rev-vdW-DF2 gives TaI5 adsorbed on Al-terminated Al3Ta(110) precovered with 17.2 H per nm² (slab area 1.4 × 10⁻¹⁴ cm² per cell) (remark: the surface itself rearranges; it may split as it lands; the search may have missed a lower arrangement of the layer; may include a further rebuilding of the surface) a shortest adsorbate-to-substrate I–Al bond distance of 2.71 angstrom and a longest Ta-I bond length in the adsorbate of 3.00 angstrom.
rev-vdW-DF2 predicts that atomic I adsorbed on Al-terminated θ-CuAl2(001) precovered with 6.8 I per nm² (slab area 1.46 × 10⁻¹⁴ cm² per cell) (remark: the surface itself rearranges) has a shortest adsorbate-to-substrate I–Al bond distance of 2.74 angstrom.